- Al5 Rh4 Ta1 (P4/mmm), (110)-oriented surface, 6.2 Å film: SG4 WF 4.58 eV
- ZrCuSi (Pnma), (001) surface, 14.4 Å film: r2SCAN+SOC WF 3.38 eV
- YAgCuIn (F-43m), (110) surface, 7.1 Å film: r2SCAN WF 3.85 eV
- Pt1 S1 Se1, P_Se center (site 3 of 4) in a sheet, 1 in 12: HSE06 WF 5.78 eV
- FePd2O6, neutral Fe vacancy in a sheet, 36-atom cell: r2SCAN+rVV10 WF 7.47 eV
- Ni2 Pd1 Pt1, film with its surfaces parallel to the (11-20) planes, about 8 Å thick: optB88-vdW WF 4.90 eV
- Ce1 Ni1 Sb2 (P4/nmm), (101)-oriented surface, 11.8 Å film: mTASK WF 4.14 eV
- Cu1 P1 Y1, film with its surfaces parallel to the (11-20) planes, about 8 Å thick (on the ordered crystal's own axes): HSE06 WF 3.82 eV
- Pt1 Ti1 (P4/mmm), (110)-oriented surface, 5.9 Å film: HSE06 WF 4.37 eV
- Ge1 Mn1 Te3 (R-3), nanosheet, 2 layers: mBEEF WF 5.25 eV
- ScZr2P (Cmcm), (001) surface, 12.5 Å film: PBEsol WF 3.38 eV
- TiNiCuAl (F-43m), (110) surface, 8.3 Å film: r2SCAN WF 4.38 eV
- C3 Hf4 N1, film with its surfaces parallel to the (110) planes, about 11 Å thick ({100} on the underlying cubic axes), with O for the outermost C: rev-vdW-DF2 WF 2.50 eV
- HfTaSe2Te2 (P2/m), sheet, 3 layers: LDA WF 4.87 eV
- Au1 Ga1 Zr1 (F-43m), (110)-oriented surface, 4.4 Å film: r2SCAN+SOC WF 4.03 eV
- Sc2CuGa3 (P3m1), (11-20) surface, 6.3 Å film: HISS WF 4.19 eV
- Cu1 Ni3 Sn3 (Cm), (010)-oriented surface, 6.1 Å film: r2SCAN WF 4.47 eV
- Au8 Cu1 Ge2 (C2/m), (010)-oriented surface, 16.0 Å film: HISS WF 4.83 eV
- V2 W1 (P63/mmc), (10-10)-oriented surface, 12.7 Å film: PBEsol WF 4.58 eV
- PdTeSe (P21/m), (010) surface, 11.7 Å film: r2SCAN+SOC WF 5.08 eV
- Pd3In2As (Cmc21), (100) surface, 17.4 Å film: BEEF-vdW (remark: doubtful: the cells may differ in a second way, such as a distortion that only some of them made, so their differences needn't come from the stated change) WF 4.31 eV
- Cu1 Mn4 Ti5 (P4/mmm), (101)-oriented surface, 11.6 Å film: PBEsol WF 3.70 eV
- Ca1 Pt2 (P63/mmc), (10-10)-oriented surface, 9.3 Å film: SOGGA WF 3.26 eV
- Ni1 Ru1 Y2 (P4/mmm), (110)-oriented surface, 4.7 Å film: PBEsol WF 3.34 eV
- Cu1 Fe2 Rh3 (P-3m1), (10-10)-oriented surface, 7.2 Å film: HSE06 (remark: doubtful: the cells may differ in a second way, such as a distortion that only some of them made, so their differences needn't come from the stated change) WF 4.58 eV
- AuAl (P4/nmm), (100) surface, 10.6 Å film: HSE06 WF 4.51 eV
- Co1 Sn1 Y1 (Pnma), (100)-oriented surface, 7.2 Å film: r2SCAN WF 4.39 eV
- Ba2 La1 Rh1 (P4/nmm), (101)-oriented surface, 4.0 Å film: r2SCAN WF 2.30 eV
- florenskyite (TiFeP), (001)-oriented surface, 10.1 Å film: PBEsol WF 3.83 eV
- Ag1 Al3 (P4/nmm), (110)-oriented surface, 6.1 Å film: r2SCAN+SOC WF 4.49 eV
- Ag4 Se5 Sn1, film with its surfaces parallel to the (001) planes, about 8 Å thick: HSE06 WF 5.07 eV
- Al1 Ni1 Pd1 Rh1 (F-43m), (110)-oriented surface, 4.2 Å film: HSE06 (remark: doubtful) WF 4.58 eV